With PBE0-D3(BJ)/SMD//B3LYP-D4 with no outer waters, we obtain for the aqueous conversion of [Zn(C3H4N2)(H2O)5]²⁺ (octahedral, singlet, ligand bound by 1 ring N, protonated at ring N) to [Zn(C3H4N2)(H2O)4]²⁺ (trigonal bipyramidal, singlet, ligand bound by 1 ring N, protonated at ring N) (balanced by liquid water; ligand, in any protonation state: imidazole) (remark: not checked against measurements) a ΔG°(25 °C) of -2.7 kJ mol⁻¹.
With ωB97M-V/SMD//B3LYP-D4 with no outer waters, we obtain for the aqueous conversion of [Mn(HO2)3(H2O)3]⁻ (distorted octahedral, sextet, ligand bound by 2 O and 1 OH, protonated at O ×2 and coordinated O) to [Mn(HO2)2(H2O2)(OH)(H2O)]⁻ (trigonal bipyramidal, sextet, ligand bound by 2 O and 1 OH, protonated at O ×3 and coordinated O) (balanced by liquid water; ligand, in any protonation state: peroxide) (remark: not checked against measurements) a ΔG°(25 °C) of -8.8 kJ mol⁻¹.
With LC-ωPBE-D3(BJ)/SMD//B3LYP-D4 with no outer waters, we obtain for the aqueous conversion of [Fe(C6H5N3)(H2O)5]³⁺ (octahedral, sextet, ligand bound by 1 ring N, protonated at ring N) to [Fe(C6H5N3)(H2O)6]³⁺ (capped trigonal prismatic, sextet, ligand bound by 1 ring N, protonated at ring N) (balanced by liquid water; ligand, in any protonation state: benzotriazole) (remark: not checked against measurements) a ΔG°(25 °C) of 42.6 kJ mol⁻¹.
Calculations on the aqueous conversion of [MoO2Cl2(OH)]²⁻ (trigonal bipyramidal, doublet) to [MoOCl2(OH)3]²⁻ (octahedral, doublet) (H₂O(l) used to balance the equation) with r2SCAN-D4/SMD//B3LYP-D4 with no outer waters (remark: not checked against measurements) yield a ΔG°(25 °C) of 7.5 kJ mol⁻¹.
With ωB97M-V/SMD//B3LYP-D4 with no outer waters, we obtain for the aqueous conversion of [MoO2(C4H4O5)(H2O)2] (distorted octahedral, singlet, ligand bound by 1 alcohol O and 1 carboxyl O, protonated at carboxyl O) to [MoO2(C4H5O5)(OH)] (octahedral, singlet, ligand bound by 1 alcohol OH and 2 carboxyl O, protonated at carboxyl O and coordinated alcohol O) (balanced by liquid water; ligand, in any protonation state: L-malate) (remark: not checked against measurements) a ΔG°(25 °C) of -6.9 kJ mol⁻¹.
Calculations on the aqueous conversion of [AsO2(HO2)2]⁻ (distorted tetrahedral, singlet, ligand bound by 2 O, protonated at O ×2) to [AsO(HO2)2(OH)2]⁻ (trigonal bipyramidal, singlet, ligand bound by 2 O, protonated at O ×2) (balanced by liquid water; ligand, in any protonation state: peroxide) with r2SCAN-D4/SMD//B3LYP-D4 with no outer waters (remark: not checked against measurements) yield a ΔG°(25 °C) of 5.3 kJ mol⁻¹.
Calculations on the aqueous conversion of [Cd(C2H6O7P2)(H2O)4] (octahedral, singlet, ligand bound by 2 phosphoryl O, protonated at alcohol O and phosphoryl O ×2) to [Cd(C2H6O7P2)(H2O)3] (trigonal bipyramidal, singlet, ligand bound by 2 phosphoryl O, protonated at alcohol O and phosphoryl O ×2) (balanced by liquid water; ligand, in any protonation state: 1-hydroxyethane-1,1-diphosphonate) with LC-ωPBE-D3(BJ)/SMD//B3LYP-D4 with no outer waters (remark: not checked against measurements) yield a ΔG°(25 °C) of 1.1 kJ mol⁻¹.
Calculations on the aqueous conversion of [Cu(C2H2N3)(H2O)4]⁺ (square pyramidal, doublet, ligand bound by 1 ring N) to [Cu(C2H2N3)(H2O)3]⁺ (square planar, doublet, ligand bound by 1 ring N) (balanced by liquid water; ligand, in any protonation state: 1,2,3-triazole) with r2SCAN-D4/SMD//B3LYP-D4 with no outer waters (remark: not checked against measurements) yield a ΔG°(25 °C) of 11.7 kJ mol⁻¹.
Calculations on the aqueous conversion of [WO2Cl(OH)2(H2O)]⁻ (distorted octahedral, singlet) to [WO3Cl]⁻ (tetrahedral, singlet) (balanced by liquid water) with r2SCAN-D4/SMD//B3LYP-D4 with no outer waters (remark: not checked against measurements) yield a ΔG°(25 °C) of 11.0 kJ mol⁻¹.
With ωB97M-V/SMD//B3LYP-D4 with no outer waters, we obtain for the aqueous conversion of [CuF2(OH)(H2O)]⁻ (square planar, doublet) to [CuF2(OH)]⁻ (T-shaped, doublet) (H₂O(l) used to balance the equation) (remark: not checked against measurements) a ΔG°(25 °C) of 15.1 kJ mol⁻¹.
With PBE0-D3(BJ)/SMD//B3LYP-D4 with no outer waters, we obtain for the aqueous conversion of [Ce(C2H3O2)(H2O)7]²⁺ (tricapped trigonal prismatic, doublet, ligand bound by 2 carboxyl O) to [Ce(C2H3O2)(H2O)7]²⁺ (dodecahedral, doublet, ligand bound by 1 carboxyl O) (ligand, in any protonation state: acetate) (remark: not checked against measurements) a ΔG°(25 °C) of -3.6 kJ mol⁻¹.
With ωB97M-V/SMD//B3LYP-D4 with no outer waters, we obtain for the aqueous conversion of [Ba(C2H4O7P2)(H2O)6]²⁻ (distorted capped square antiprismatic, singlet, ligand bound by 3 phosphoryl O, protonated at alcohol O) to [Ba(C2H4O7P2)(H2O)5]²⁻ (dodecahedral, singlet, ligand bound by 3 phosphoryl O, protonated at alcohol O) (balanced by liquid water; ligand, in any protonation state: 1-hydroxyethane-1,1-diphosphonate) (remark: not checked against measurements) a ΔG°(25 °C) of 11.1 kJ mol⁻¹.
With LC-ωPBE-D3(BJ)/SMD//B3LYP-D4 with no outer waters, we obtain for the aqueous conversion of [Hg(C6H5N3)(OH)(H2O)2]⁺ (distorted seesaw, singlet, ligand bound by 1 ring N, protonated at ring N) to [Hg(C6H5N3)(OH)]⁺ (linear, singlet, ligand bound by 1 ring N, protonated at ring N) (balanced by liquid water; ligand, in any protonation state: benzotriazole) (remark: not checked against measurements) a ΔG°(25 °C) of -18.4 kJ mol⁻¹.
Calculations on the aqueous conversion of [Co(H2PO4)(H2O)5]²⁺ (octahedral, singlet, ligand bound by 1 phosphoryl O, protonated at phosphoryl O ×2) to [Co(H3PO4)(OH)(H2O)4]²⁺ (octahedral, quintet, ligand bound by 1 phosphoryl O, protonated at phosphoryl O ×3) (balanced by liquid water; ligand, in any protonation state: phosphate) with r2SCAN-D4/SMD//B3LYP-D4 with no outer waters (remark: not checked against measurements) yield a ΔG°(25 °C) of 31.6 kJ mol⁻¹.
Calculations on the aqueous conversion of [In(C4H5O4)(OH)(H2O)4]⁺ (octahedral, singlet, ligand bound by 1 carboxyl O, protonated at carboxyl O) to [In(C4H5O4)(OH)(H2O)3]⁺ (octahedral, singlet, ligand bound by 2 carboxyl O, protonated at carboxyl O) (balanced by liquid water; ligand, in any protonation state: succinate) with LC-ωPBE-D3(BJ)/SMD//B3LYP-D4 with no outer waters (remark: not checked against measurements) yield a ΔG°(25 °C) of -7.9 kJ mol⁻¹.
With PBE0-D3(BJ)/SMD//B3LYP-D4 with no outer waters, we obtain for the aqueous conversion of [Fe(C3H7NO2)(OH)(H2O)4]²⁺ (octahedral, sextet, ligand bound by 1 carboxyl O, protonated at amine N) to [Fe(C3H7NO2)(OH)(H2O)3]²⁺ (octahedral, sextet, ligand bound by 2 carboxyl O, protonated at amine N) (balanced by liquid water; ligand, in any protonation state: L-alaninate) (remark: not checked against measurements) a ΔG°(25 °C) of 9.1 kJ mol⁻¹.
With ωB97M-V/SMD//B3LYP-D4 with 12 explicit outer waters and a learned potential's vibrations, we obtain for the aqueous conversion of [HfF(OH)2(H2O)4]⁺ (pentagonal bipyramidal, singlet) to [HfF(OH)2(H2O)3]⁺ (octahedral, singlet) (balanced by liquid water) (remark: not checked against measurements; unsure by about 10 kJ/mol) a ΔG°(25 °C) of 1.0 kJ mol⁻¹.
Calculations on the aqueous conversion of [Ni(C5H7O2)(OH)(H2O)3] (octahedral, triplet, ligand bound by 2 carbonyl O) to [Ni(C5H7O2)(OH)(H2O)2] (square pyramidal, triplet, ligand bound by 2 carbonyl O) (balanced by liquid water; ligand, in any protonation state: acetylacetonate) with r2SCAN-D4/SMD//B3LYP-D4 with no outer waters (remark: not checked against measurements) yield a ΔG°(25 °C) of 8.9 kJ mol⁻¹.
With LC-ωPBE-D3(BJ)/SMD//B3LYP-D4 with no outer waters, we obtain for the aqueous conversion of [In(C6H15NO3)(H2O)3]³⁺ (capped octahedral, singlet, ligand bound by 3 alcohol OH and 1 amine N, protonated at coordinated alcohol O ×3) to [In(C6H15NO3)(H2O)5]³⁺ (octahedral, singlet, ligand bound by 1 alcohol O, protonated at alcohol O ×2 and amine N) (balanced by liquid water; ligand, in any protonation state: triethanolamine) (remark: not checked against measurements) a ΔG°(25 °C) of 25.0 kJ mol⁻¹.
With r2SCAN-D4/SMD//B3LYP-D4 with no outer waters, we obtain for the aqueous conversion of [Cu(C4H4NO2)(H2O)4]⁺ (square pyramidal, doublet, ligand bound by 1 amide N) to [Cu(C4H4NO2)(H2O)3]⁺ (square planar, doublet, ligand bound by 1 amide N) (balanced by liquid water; ligand, in any protonation state: succinimidate) (remark: not checked against measurements) a ΔG°(25 °C) of 10.5 kJ mol⁻¹.
Calculations on the aqueous conversion of [Cu(HS)(H2O)4]⁺ (square pyramidal, doublet) to [Cu(HS)(H2O)5]⁺ (octahedral, doublet) (balanced by liquid water; ligand, in any protonation state: sulfide) with r2SCAN-D4/SMD//B3LYP-D4 with no outer waters (remark: not checked against measurements) yield a ΔG°(25 °C) of 1.3 kJ mol⁻¹.
Calculations on the aqueous conversion of [Co(NO3)(OH)(H2O)4] (octahedral, quartet, ligand bound by 1 O) to [Co(NO3)(OH)(H2O)3] (octahedral, quartet, ligand bound by 2 O) (balanced by liquid water; ligand, in any protonation state: nitrate) with LC-ωPBE-D3(BJ)/SMD//B3LYP-D4 with no outer waters (remark: not checked against measurements) yield a ΔG°(25 °C) of -9.8 kJ mol⁻¹.
Calculations on the aqueous conversion of [CeCl(OH)(H2O)6]²⁺ (square antiprismatic, singlet) to [CeCl(OH)(H2O)7]²⁺ (tricapped trigonal prismatic, singlet) (H₂O(l) used to balance the equation) with ωB97M-V/SMD//B3LYP-D4 with 12 explicit outer waters and a learned potential's vibrations (remark: not checked against measurements; unsure by about 10 kJ/mol) yield a ΔG°(25 °C) of 11.0 kJ mol⁻¹.
With PBE0-D3(BJ)/SMD//B3LYP-D4 with no outer waters, we obtain for the aqueous conversion of [NbO(O2)(OH)3(H2O)]²⁻ (distorted pentagonal bipyramidal, singlet, ligand bound by 2 O) to [NbO(O2)(OH)3]²⁻ (pentagonal pyramidal, singlet, ligand bound by 2 O) (balanced by liquid water; ligand, in any protonation state: peroxide) (remark: not checked against measurements) a ΔG°(25 °C) of -10.9 kJ mol⁻¹.